r2SCAN meta-GGA gives an O atom (bonded to 1 In and 2 Ga; 2.73 Å from the defect) at an O vacancy holding one H (charge -1; as H on metal; the missing O was bonded to 1 In, 2 Ga and 1 Zn; nearest metals Zn at 1.8 Å, In at 2.2 Å, Ga at 2.4 Å, Ga at 3.1 Å and Zn at 3.4 Å) in amorphous In-Ga-Zn-O (In:Ga:Zn = 1:2:1) (remark: not checked against measurements; a learned potential made the glass; it may ionize in a larger cell; metals trap two of the electrons, and in HSE06 such forms are almost never as stable as charge +1; without the cell's charged background, about 0.2 eV higher per unit of positive charge; with the core hole its sign may differ) an initial-state ΔBE(O 1s) vs. the O mean in the defect-free film of 0.10 eV and a defect-induced initial-state shift in the O 1s binding energy of the same atom of 0.23 eV.

B2GP-PLYP-D3(BJ)//ωB97X-D3(BJ) predicts that the gas-phase dissociative electron attachment e⁻ + Ga(EtCp)Me2 → Ga(EtCp)Me + CH3⁻ (remark: not checked against measurements) has a thermochemical threshold at 0 K of 3.16 eV.

transition-state theory on optB88-vdW//r2SCAN+rVV10 gives MoCl5 adsorbed on a full inhibitor layer of 1-hexyne (bound by BuCCH → C6H9* + ½ H2; 5.6 per nm²), less one molecule per cell, on pristine TiN(100) (1.78 nm² cell) (remark: not checked against measurements; the adsorbed precursor is ionized, so this holds only at about one per cell; with estimated vibrations) an Arrhenius activation energy of molecular desorption at 400 °C of 1.45 eV, a lg(k_des/s⁻¹), molecular desorption, T = 250 °C of 2.8, a lg(k_des/s⁻¹), molecular desorption, T = 400 °C of 6.0 and a lg(k_des/s⁻¹), molecular desorption, T = 550 °C of 7.9.

transition-state theory on optB88-vdW//r2SCAN+rVV10 predicts that the reaction Hf(NMe2)4 → C8H23HfN4* + H* (by C-H scission; Hf(NMe2)4 = tetrakis(dimethylamido)hafnium) at a full inhibitor layer of pyrrole (bound by pyrrole → C4H4N* + ½ H2; 4.0 per nm²) on bare Cu(111) (1.48 nm² cell, gas at 10 Pa) (remark: not checked against measurements; the inhibitors move aside, over an unknown barrier; with estimated vibrations) has an Arrhenius activation energy of the reaction from the adsorbed state at 250 °C of 0.86 eV, a log10 k_fwd (k_fwd in s⁻¹, adsorbed reactant) at 250 °C of 1.7, a decadic logarithm of the reverse reaction rate constant, k in s⁻¹, at 250 °C of 9.2 and a base-10 logarithm of the reactive sticking coefficient, 250 °C of -8.3.

ωB97M-V without VV10//ωB97X-D3(BJ) predicts that gaseous Bi(SiH3) (name: (silyl)bismuth) has a μ_tot of 0.64 D.

r2SCAN+rVV10 gives the etch step (*Si)SiF3 + H2O(g) → *SiH + SiF3(OH)(g) (H2O breaking the last Si-Si back bond; once the site has reacted with 2 F2) on Si(111), with one F on each top Si atom (1.15 nm² cell) (remark: this method missed its lab check on barriers; an adsorbed atom starts beneath the surface; other bonds change too) an E_act (adsorbed reactants → TS) of 0.58 eV, a TS energy relative to isolated reactants of 0.14 eV and an overall Ea (max. rise from any state to a later one, incl. desorption) of 0.58 eV.

LAK on r2SCAN geometries gives an O atom (bonded to 2 In and 1 Ga at 1.89 to 2.11 Å) in InGaZnO4 in a low-density amorphous state at 5.53 g/cm³ (defect-free, quenched sample 2) (remark: such values missed their lab check; a learned potential made the glass) a ¹⁷O quadrupole coupling C_Q (eQV_zz/h) of 4.39 MHz.

transition-state theory on optB88-vdW//r2SCAN+rVV10 predicts that methoxo(methyl)bis(methylcyclopentadienyl)hafnium adsorbed on a full inhibitor layer of aniline (bound by aniline + OH* → C6H6N* + H2O; 4.2 per nm²), less one molecule per cell, on non-crystalline HfO2 with 6.7 surface OH groups per square nanometer (1.19 nm² cell, gas at 10 Pa) (remark: not checked against measurements; one patch of a glass that a learned potential made; with estimated vibrations) has a log10 of the equilibrium fractional coverage of the molecular (non-dissociated) precursor state at 250 °C, ignoring its reactions of -4.9.

RPBE//rev-vdW-DF2 predicts that SiBr2Cl on the Si-terminated C49-TiSi2(021) surface (a < c < b) (remark: the same calculation in rev-vdW-DF2 missed its lab check; some starts fell apart, so it may be short-lived) has an E_form using HCl, SiH4, HBr and H2 gases as references of -2.09 eV.

HISS gives C_i in 4H-SiC (net spin 1 μB at charge +1 and 2 μB at charge 0) (remark: the spin is unsure; this method missed its lab check) an ε(1+/0) − Ev of 1.74 eV and an Ec − ε(1+/0) of 1.94 eV.

r2SCAN meta-GGA predicts that Ge on Si's site next to interstitial O in alpha-quartz SiO2 (space group P3221) (charge -2, C1 symmetry, atom: the defect's O, with 1 Si and 1 Ge as neighbours) has a ∠Si–O–Ge of 98 deg.

DFT (PBEsol) predicts that the 8-formula-unit SrHfO3 perovskite supercell with 2 Ca substituted for Sr (one quasi-random cell, stress-free, space group P21/m, pseudocubic axes a ≤ b ≤ c) (remark: the same calculation in r2SCAN+rVV10 missed its lab check) has a soft-mode frequency along the a axis of 91 cm^-1, a soft-mode frequency along the b axis of 140 cm^-1, a frequency of the c-polarised soft phonon of 186 cm^-1, a relative contribution of the soft mode to the lattice dielectric constant along a of 0.12, a ratio of the soft-mode dielectric strength to the ionic permittivity along b of 0.11 and a relative contribution of the soft mode to the lattice dielectric constant along c of 0.13.